beta-Si3N4 (space group No. 176), H interstitial, defect charge of +1 by DFT (r2SCAN) (remark: such values missed their lab check) => initial-state N 1s binding-energy shift from the perfect crystal (one atom 1.1 Å from the defect's centre) 2.24 eV, initial-state N 1s binding-energy shift from the perfect crystal (one atom 1.6 Å from the defect's centre) 1.08 eV, initial-state N 1s binding-energy shift from the perfect crystal (mean over 3 atoms 2.5 Å from the defect's centre) 0.67 eV, initial-state N 1s binding-energy shift from the perfect crystal (mean over 3 atoms 3.0 Å from the defect's centre) 0.61 eV, initial-state N 1s binding-energy shift from the perfect crystal (one atom 3.3 Å from the defect's centre) 0.49 eV